Computed values

| Formula | Space group | Case | Functional | Remark | Work function φ [eV] |
|---|---|---|---|---|---|
| Nb2W4Mo3 | P-3m1 | (0001) surface, 8.2 Å film | SG4 | - | 4.04 |
| Al1 In3 Pd4 | P4/mmm | (110)-oriented surface, t_film = 4.4 Å | HSE | - | 4.51 |
| Ag1 Al3 Ge2 La3 | P-62m | (10-10)-oriented surface, t_film = 18.9 Å | LDA | - | 2.63 |
| Ge1 I1 La1 | P-3m1 | ultrathin sheet, 1L | SCAN+rVV10 | doubtful | 4.20 |
| C2 Nb3 | R-3c | (0001)-oriented surface, t_film = 7.5 Å | r²SCAN+SOC | - | 4.69 |
| WCr2 | - | (001) film, about 13 Å thick | MS1 | doubtful | 3.67 |
| Au1 Bi1 Sn1 | P3m1 | (11-20)-oriented surface, t_film = 10.5 Å | HSE | - | 4.19 |
| Mg2NiCu | Fm-3m | (110) surface, 6.5 Å film | LDA | - | 3.83 |
| C1 Sn1 | R-3m | (11-20)-oriented surface, t_film = 5.3 Å | LDA | doubtful: this method may have relaxed the cell to another structure than the given one | 4.48 |
| CaCu2Si | R-3m | (10-10) surface, 7.1 Å film | r²SCAN | - | 3.85 |
| BaZn3Ga | I4mm | (100) surface, 4.5 Å film | HSE | - | 2.81 |
| Sb3 Sn1 | R-3m | (0001)-oriented surface, t_film = 11.0 Å | GGA-PBEsol | - | 4.54 |
| Sc6In2N | Fm-3m | (111) surface, 15.4 Å film | HISS | - | 4.02 |
| TiPt | - | (110) film, about 8 Å thick, with Pd for the outermost Pt | GGA-PBEsol | - | 4.20 |
| Ga3 Nb1 Ti4 | I4/mcm | (101)-oriented surface, t_film = 9.0 Å | HSE | doubtful | 3.98 |
| V4Ru4Ni5 | I4/m | (100) surface, 9.2 Å film | GGA-PBEsol | - | 4.34 |